Calculated properties

We ran DFT-LDA on Ge₃C (Imm2) (remark: doubtful: it includes the strain energy of another functional's geometry) and found that its mixing energy relative to Ge and C in the P63/mmc structure is 413.2 meV/atom.